DFT results

GGA-PBE run on MgCd₂O₃ [Cm] finished: computed band gap = 0.63 eV
LDA run on ordered Si₀.₅Ge₀.₅ [R3̄m], (0001) surface, 12.9 Å film, hydrogen-capped finished: ionization potential = 4.74 eV
LDA run on CoPd [R3̄m], (112̄0) surface, 4.0 Å film finished: density of states within about 0.2 eV of the Fermi level = 1.767 states/eV per atom, spin polarisation near the Fermi level = -80.20 %, largest spin moment on one atom = 2.062 μB
GGA-PBEsol run on B1 rubidium bromide, neutral Br interstitial, 32-atom cell, Br-rich finished: formation energy = 1.37 eV
GGA-PBEsol run on RuCoSi2 [P21], (100) surface, 13.7 Å film finished: work function = 4.53 eV
LDA run on aluminum niobate [Cmmm], (010) surface, 6.5 Å film finished: mean distance to the nearest neighbour = 1.868 Å, distance between the film's outermost nuclei = 6.009 Å, shortest distance between two atoms = 1.797 Å
LDA run on NaLi₂H₃ [P3̄m1], (101̄0) surface, 10.5 Å film (remark: doubtful: it includes the strain energy of another functional's geometry) finished: surface energy = 0.91 J/m2
r2SCAN+D3(BJ) run on ordered Cd₀.₅Hg₀.₅I₂ [P4̄m2] finished: formation energy = -0.76 eV/atom
r²SCAN run on SnGe2Si5 [Amm2] finished: shear modulus (Hill average) = 57.08 GPa, Young's modulus (Hill average) = 138.6 GPa, energy of mixing from Ge3Si5 and Sn3Si5 in the Amm2 structure = 12.96 meV/atom, Poisson's ratio (Hill average) = 0.214, Vickers hardness (empirical estimate) = 8.619 GPa, longitudinal speed of sound in a polycrystal = 6.471 km/s
GGA-PBE run on Zr2TiC3 [Immm] finished: formation energy = -0.85 eV/atom
MACE-MPA-0 (machine-learned potential) run on PtPdNi2Si3Ge [Pm] finished: shear modulus (Hill average) = 67.06 GPa, Young's modulus (Hill average) = 176.1 GPa, highest zone-centre vibration of the computed cell = 373.2 cm⁻¹, energy of mixing from PtPdNi2Ge4 and PtPdNi2Si4 in the Pm structure = -2.518 meV/atom
HSE06@PBE run on ordered Mg₀.₅Zn₀.₅O [P3m1], (112̄0) surface, 6.5 Å film finished: ionization potential = 7.21 eV
GGA-PBE run on BaTaO₃ [Pm3̄m], Sr at the Ba position, 1 in 8 (remark: doubtful) finished: density of states within about 0.4 eV of the Fermi level = 0.265 states/eV per atom
GGA-PBEsol run on α-quartz silica [P3₁21], (0001) surface, 7.3 Å film finished: ionization potential = 8.46 eV [experiment: SiO2 (amorphous): ionisation energy = 9.4 eV]
PET-OMat-S (machine-learned potential) run on zincblende cadmium oxide, (110) surface, 10.9 Å film finished: surface energy = 0.71 J/m2 [experiment: CdO (Fm-3m): mean surface energy = 0.5 J/m² (rough surface enthalpy from heat of dissolution of powder, heat of solution calorimetry)]
PBEsol0 run on YLuSe₂F₂ [R3̄m], Hf at the Lu position, 1 in 4 (remark: doubtful) finished: net spin moment of the cell = 0.250 μB, largest spin moment on one atom = 0.086 μB